DFT results

1. aqueous C2H5O2⁻, singlet, protonated at alcohol O; ligand, in any protonation state: ethylene glycol: ωB97M-V/SMD//B3LYP-D4 with no outer waters charge of the most negative donor atom in the intrinsic atomic orbital basis -1.03 e, intrinsic atomic orbital (IAO) charge of the most positive hydrogen 0.371 e
2. N vacancy near the interface of a Si3N4 layer on the polar faces of GaN, Ga-face (0001) GaN/a-Si3N4 interface 1, site 5.1 Å into the Si3N4, bonded to 3 Si: r²SCAN (remark: one site in one model; includes a wider rearrangement of the stack; the same calculation in HSE06 missed its lab check) spacing of the (q/q−1) and (q+1/q) charge transition levels, U_eff = ε(q/q−1) − ε(q+1/q), at q = 0 0.45 eV
3. YRhSn in P-62m, after r2SCAN structural relaxation: r²SCAN + Boltzmann transport with a constant mean free path (remark: not checked against measurements) orbital MR (B ⊥ I, Bλ = 100 T nm, three-axis average) 1.2 %, orbital MR (B ⊥ I, Bλ = 1000 T nm, three-axis average) 33 %, orbital LMR at B × MFP = 100 T nm (mean of three axes) 0.48 %, orbital LMR at B × MFP = 1000 T nm (mean of three axes) 11 %
4. CH3CH(CH3)NCHCNC(CH2)CH3* + O* → CH3CH(CH3)NCHCNC(CH2)CH2* + OH* on Ni(111): RPBE//rev-vdW-DF2 (remark: not checked against measurements) reaction energy for separately adsorbed reactants and products 0.20 eV
5. CH2NCH adsorbed on Al-terminated θ-CuAl2(001): rev-vdW-DF2 net adsorbate charge (Bader partitioning of the electron density) -1.57 e, ΔΦ (after minus before adsorption) at one adsorbate per 1.46 nm² -0.38 eV, highest harmonic wavenumber of the adsorbate 3113 cm^-1
6. a-Ta2O5, reaction Ta-O + NH3 → Ta-NH2 + H-O of one molecule with one Ta-O bond, scission of a representative 2.02 Å bond, with 6 O around the attacked tantalum and 2 Ta subtending 167° at the leaving oxygen: transition-state theory on r²SCAN+rVV10 (remark: not checked against measurements; a learned potential made the glass; other bonds change too; the search is unsure in glasses with a metal; includes the molecule's move from another atom, where it may react more easily; rough, as the saddle's unstable mode wasn't resolved; the attacked bond doesn't fully break; a higher saddle may lie on the way; no tunnelling or back reaction) log10 of the rate constant in s⁻¹ from the pre-reaction complex at 400 °C -6.8, log10 of the rate constant in s⁻¹ from the pre-reaction complex at 900 °C 1.5
7. Al-doped wurtzite ZnO with Al on 8.33% of cation sites and charge-compensating vacancies on 4.17% of cation sites, zero pressure, one Zn42Al4O48 SQS, single-domain state: LDA (remark: not checked against measurements) C11 201 GPa, C12 121 GPa, C13 106 GPa, C33 211 GPa, C44 38 GPa
8. diffusion of the interstitial H along the Σ19 (331)[1-10] symmetric tilt grain boundary in diamond-cubic Si, charge state +1: DD-PBE0 (remark: not checked against measurements; no finite-size charge correction) migration energy along [1-10] 0.68 eV, migration energy along [11-6] 0.86 eV, minimum migration barrier over directions, relative to the bulk value 0.23 eV